Computed values

gaseous BMeBr2⁺, doublet, cation of: dibromo(methyl)borane / ωB97X-D3(BJ) / zero-point energy: 1.128 eV / lowest harmonic vibrational wavenumber: 46 cm^-1 / harmonic wavenumber of the highest-frequency mode: 3170 cm^-1
C2H5 adsorbed on Rh(111) / RPBE//rev-vdW-DF2 (remark: the same calculation in rev-vdW-DF2 missed its lab check) / energy of formation from CH4(g) and H2(g): 1.75 eV
gaseous BH2(PH3)⁻, rearranged, anion of: dihydrido(phosphine)boron / ωB97M-V//ωB97X-D3(BJ) / ground-state 2S + 1 value: 1
free-standing HfO2 slab (parent phase: cubic Fm-3m, orientation: (110), cation layers: 7), uncovered surfaces, symmetry kept fixed / LDA on r2SCAN+rVV10 geometries (remark: not checked against measurements) / total energy of the corresponding bulk phase relative to the bulk m-phase (P21/c): 166.0 meV per cation